Calculated properties

r2SCAN+D4 run on GaNb4S8 in F-43m finished: spin moment of Nb = 0.00 μB
LAK run on NbMn2 Laves phase finished: spin moment of Nb = 0.09 μB, spin moment of Mn = 3.50 μB
HSE06 run on Nb3Au intermetallic in Pm-3n finished: spin moment of Nb = 0.28 μB
vdW-DF-cx run on C15 NbCr2 finished: spin moment of Nb = 0.00 μB, spin moment of Cr = 0.00 μB
BLYP run on C15 NbCo2 in Fd-3m finished: spin moment of Nb = 0.03 μB, spin moment of Co = 0.20 μB
revTPSS run on NbFeSb in F-43m finished: spin moment of Nb = 0.00 μB, spin moment of Fe = 0.00 μB